First-principles data

| crystal | case | method | remark | result |
|---|---|---|---|---|
| Ga vacancy near the SiO2 interface on both polar faces of GaN | 3.3-Å depth in GaN relative to interface 1, (0001) (Ga-polar) GaN face adjoining SiO2, bonded to 4 N atoms | DFT-HSE06 | one site in one model; the defect moves or rebonds away from this site; this method missed its lab check | A_iso(14N) of the atom with the highest spin population, q = +2 52.1 MHz |
| N_O + H near the interface of amorphous SiO2 on amorphous InGaZnO4 | a-InGaZnO4 side of interface 1, d = 6.5 Å | DFT-HSE06 | one site in one model; this method missed its lab check | A_iso(14N) of the atom with the highest spin population, q = +1 33.8 MHz |
| V_Ga close to the coherent Al0.25Ga0.75N/GaN(0001) heterointerface, Al0.25Ga0.75N strained to GaN | 1.0-Å depth in GaN relative to interface 1, (0001) (Ga-polar) GaN face adjoining Al0.25Ga0.75N, bonded to 4 N atoms | DFT-HSE06 | one site in one model; the defect moves or rebonds away from this site; this method missed its lab check | A_iso(14N) of the atom with the highest spin population, q = +2 68.1 MHz |
| an O vacancy with added NH near the interface of amorphous SiO2 on β-Ga2O3(-201) | 1.0 Å into the β-Ga2O3 from interface 1 | DFT-HSE06 | one site in one model; the passivant doesn't stay bonded at the defect; this method missed its lab check | A_iso(14N) of the atom with the highest spin population, q = +3 29.2 MHz |